DFT results

compound & space group & case & theory & result \\
\hline
ZrPd$_2$Si$_2$ & I4/mmm & neutral interstitial nitrogen atom, supercell size: 25 atoms & HSE06 & average DOS within approximately ±0.4 eV of the Fermi level 0.337 states/eV per atom \\
SrRu$_2$GeP & I4mm & neutral interstitial germanium, supercell size: 25 atoms & LDA & average DOS within approximately ±0.4 eV of the Fermi level 0.363 states/eV per atom \\
MgY3Pd2CuAl2 & Amm2 & neutral Y vacancy (site 2 of 2), 36-atom cell & HSE06 & average DOS within approximately ±0.4 eV of the Fermi level 0.507 states/eV per atom \\
BaFeO3 & Pm-3m & Rb substituting for Ba, 1 in 7 & r2SCAN & average DOS within approximately ±0.4 eV of the Fermi level 0.192 states/eV per atom; near-E$_F$ spin polarization 9.22 %; total spin moment per cell 26.96 μ_B; maximum local spin moment 3.367 μ_B \\